Computed values

SiCl4 adsorbed on methylated a-SiO2 (SiOCH model) with 2.8 Si-CH3 and 1.4 OH per nm² (surface cell area 1.45 nm²) was studied in transition-state theory on optB88-vdW//r2SCAN+rVV10 (remark: not checked against measurements; one patch of a glass that a learned potential made; the slab may have a lower form), where its Ea(molecular desorption, 250 °C) in the Arrhenius rate law equals 0.51 eV, its log10 of the first-order rate constant for molecular desorption in s⁻¹ at 150 °C equals 9.6, its log10 of the first-order rate constant for molecular desorption in s⁻¹ at 250 °C equals 10.8, its log10 of the first-order rate constant for molecular desorption in s⁻¹ at 350 °C equals 11.5 and its log10 of the first-order rate constant for molecular desorption in s⁻¹ at 450 °C equals 12.1.

H2O adsorbed on a full inhibitor layer of butanethiol (bound by BuSH + OH* → C4H9S* + H2O; 3.0 per nm²) on hydroxylated monoclinic ZrO2(-111) with 4.5 bridging OH nm⁻² (surface cell area 1.33 nm²) was studied in transition-state theory on rev-vdW-DF2//r2SCAN+rVV10 (remark: r2SCAN+rVV10 missed its lab check on layers' densities and losses), where its Ea(molecular desorption, 250 °C) in the Arrhenius rate law equals 0.69 eV, its log10 of the first-order rate constant for molecular desorption in s⁻¹ at 150 °C equals 8.1, its log10 of the first-order rate constant for molecular desorption in s⁻¹ at 250 °C equals 9.7, its log10 of the first-order rate constant for molecular desorption in s⁻¹ at 350 °C equals 10.7 and its log10 of the first-order rate constant for molecular desorption in s⁻¹ at 450 °C equals 11.5.

1-octanethiol adsorbed on clean W(110) (surface cell area 1.48 nm²) was studied in transition-state theory on r2SCAN+rVV10, where its Ea(molecular desorption, 250 °C) in the Arrhenius rate law equals 2.60 eV, its log₁₀ of the Arrhenius prefactor for desorption of the intact molecule, in s⁻¹, at 250 °C equals 20.2, its log10 of the first-order rate constant for molecular desorption in s⁻¹ at 150 °C equals -10.8, its log10 of the first-order rate constant for molecular desorption in s⁻¹ at 250 °C equals -4.8, its log10 of the first-order rate constant for molecular desorption in s⁻¹ at 350 °C equals -0.8 and its log10 of the first-order rate constant for molecular desorption in s⁻¹ at 450 °C equals 2.0.

HfCl4 adsorbed on a full inhibitor layer of acetic acid (bound by AcOH + OH* → C2H3O2* + H2O; 5.4 per nm²), less one molecule per cell, on a-Al2O3 (7.2 OH/nm²) (surface cell area 1.11 nm²) was studied in transition-state theory on rev-vdW-DF2//r2SCAN+rVV10 (remark: not checked against measurements; one patch of a glass that a learned potential made; the reference layer relaxed to a lower form; the slab has a lower form; with estimated vibrations), where its Ea(molecular desorption, 250 °C) in the Arrhenius rate law equals 1.44 eV, its log10 of the first-order rate constant for molecular desorption in s⁻¹ at 150 °C equals 1.0, its log10 of the first-order rate constant for molecular desorption in s⁻¹ at 250 °C equals 4.3 and its log10 of the first-order rate constant for molecular desorption in s⁻¹ at 350 °C equals 6.5.

HfI4 adsorbed on a full inhibitor layer of 3-hexyne (bound by hexyne → C6H9* + ½ H2; 2.7 per nm²), less one molecule per cell, on clean Cu(111) (surface cell area 1.48 nm²) was studied in transition-state theory on rev-vdW-DF2//r2SCAN+rVV10 (remark: not checked against measurements; the inhibitors move aside, over an unknown barrier; with estimated vibrations), where its Ea(molecular desorption, 250 °C) in the Arrhenius rate law equals 2.12 eV, its log10 of the first-order rate constant for molecular desorption in s⁻¹ at 150 °C equals -7.1, its log10 of the first-order rate constant for molecular desorption in s⁻¹ at 250 °C equals -2.2 and its log10 of the first-order rate constant for molecular desorption in s⁻¹ at 350 °C equals 1.0.

HfCl4 adsorbed on a full inhibitor layer of N,N-dimethylaniline (bound by PhNMe2 → C8H10N* + ½ H2; 1.9 per nm²) on clean Ru(0001) (surface cell area 1.57 nm²) was studied in transition-state theory on optB88-vdW//r2SCAN+rVV10 (remark: not checked against measurements; with estimated vibrations), where its Ea(molecular desorption, 250 °C) in the Arrhenius rate law equals 0.58 eV, its log10 of the first-order rate constant for molecular desorption in s⁻¹ at 150 °C equals 9.6, its log10 of the first-order rate constant for molecular desorption in s⁻¹ at 250 °C equals 10.9 and its log10 of the first-order rate constant for molecular desorption in s⁻¹ at 350 °C equals 11.8.

Within transition-state theory on HSE06-D3(BJ)//r2SCAN+rVV10, bis(tert-butylimido)bis(dimethylamido)molybdenum adsorbed on a full inhibitor layer of butanal (bound by butanal → C4H8O*; 0.9 per nm²) on NH2/NH-terminated amorphous Si3N4 (4.3 NH2/nm², 4.3 NH/nm²) (surface cell area 1.16 nm²) (remark: not checked against measurements; crowded by its periodic images; one patch of a glass that a learned potential made; the slab has a lower form; with estimated vibrations) is found to have an Ea(molecular desorption, 250 °C) in the Arrhenius rate law of 1.22 eV, a log10 of the first-order rate constant for molecular desorption in s⁻¹ at 150 °C of 5.2, a log10 of the first-order rate constant for molecular desorption in s⁻¹ at 250 °C of 8.0 and a log10 of the first-order rate constant for molecular desorption in s⁻¹ at 350 °C of 9.8.

Within transition-state theory on optB88-vdW//r2SCAN+rVV10, tetrakis(dimethylamido)hafnium adsorbed on a full inhibitor layer of pyridine (bound by pyridine + H* → C5H6N*; 1.4 per nm²), less one molecule per cell, on a-TiO2 (4.1 OH/nm²) (surface cell area 1.46 nm²) (remark: not checked against measurements; one patch of a glass that a learned potential made; with estimated vibrations) is found to have an Ea(molecular desorption, 250 °C) in the Arrhenius rate law of 2.18 eV, a log10 of the first-order rate constant for molecular desorption in s⁻¹ at 150 °C of -3.0, a log10 of the first-order rate constant for molecular desorption in s⁻¹ at 250 °C of 2.0 and a log10 of the first-order rate constant for molecular desorption in s⁻¹ at 350 °C of 5.3.

Within transition-state theory on optB88-vdW//r2SCAN+rVV10, tetrakis(tert-butoxo)hafnium adsorbed on a-Ta2O5 (4.7 OH/nm²) (surface cell area 1.27 nm²) (remark: not checked against measurements; crowded by its periodic images; one patch of a glass that a learned potential made; the slab has a lower form) is found to have an Ea(molecular desorption, 250 °C) in the Arrhenius rate law of 2.56 eV, a log10 of the first-order rate constant for molecular desorption in s⁻¹ at 150 °C of -8.5, a log10 of the first-order rate constant for molecular desorption in s⁻¹ at 250 °C of -2.6, a log10 of the first-order rate constant for molecular desorption in s⁻¹ at 350 °C of 1.3 and a log10 of the first-order rate constant for molecular desorption in s⁻¹ at 450 °C of 4.1.

Within transition-state theory on optB88-vdW//r2SCAN+rVV10, (1-ethyl-1,4-cyclohexadiene)(ethylbenzene)ruthenium adsorbed on a full inhibitor layer of ethanol (bound by EtOH → C2H5O* + ½ H2; 6.7 per nm²), less one molecule per cell, on TiN(100) (clean surface) (surface cell area 1.78 nm²) (remark: not checked against measurements; its electronic state is in doubt; with estimated vibrations) is found to have an Ea(molecular desorption, 250 °C) in the Arrhenius rate law of 0.86 eV, a log10 of the first-order rate constant for molecular desorption in s⁻¹ at 150 °C of 8.8, a log10 of the first-order rate constant for molecular desorption in s⁻¹ at 250 °C of 10.8 and a log10 of the first-order rate constant for molecular desorption in s⁻¹ at 350 °C of 12.1.

MoOCl4 adsorbed on a full inhibitor layer of butylphosphonic acid (bound by BuPO3H2 → PC4H10O3* + ½ H2; 5.9 per nm²), less one molecule per cell, on bare Mo(110) (1.54 nm² cell) was studied in transition-state theory on optB88-vdW//r2SCAN+rVV10 (remark: not checked against measurements; each molecule is taken to wait as the bound ion; the adsorbed precursor is ionized, so this holds only at about one per cell; the reference layer relaxed to a lower form; with estimated vibrations), where its Ea(molecular desorption, 400 °C) in the Arrhenius rate law equals 2.33 eV, its log10 of the first-order rate constant for molecular desorption in s⁻¹ at 250 °C equals -5.9, its log10 of the first-order rate constant for molecular desorption in s⁻¹ at 400 °C equals -0.8 and its log10 of the first-order rate constant for molecular desorption in s⁻¹ at 550 °C equals 2.3.

Within transition-state theory on r2SCAN+rVV10, (cyclopentadienyl)tris(dimethylamido)hafnium adsorbed on a full inhibitor layer of acetic acid (bound by AcOH + OH* → C2H3O2* + H2O; 6.7 per nm²), less one molecule per cell, on a-HfO2 (6.7 OH/nm²) (surface cell area 1.19 nm²) (remark: not checked against measurements; a better pose may have been missed; one patch of a glass that a learned potential made; with estimated vibrations) is found to have an Ea(molecular desorption, 250 °C) in the Arrhenius rate law of 0.67 eV, a log₁₀ of the Arrhenius prefactor for desorption of the intact molecule, in s⁻¹, at 250 °C of 19.1, a log10 of the first-order rate constant for molecular desorption in s⁻¹ at 150 °C of 11.1 and a log10 of the first-order rate constant for molecular desorption in s⁻¹ at 250 °C of 12.6.